First-principles data

1. trigonal TaCo₂Cu (#156): MACE-MPA-0 (machine-learned potential) formation energy 0.24 eV per atom
2. TaNbMoP3 (R3): AM05 (remark: doubtful: it includes the strain energy of another functional's geometry) formation energy -0.95 eV per atom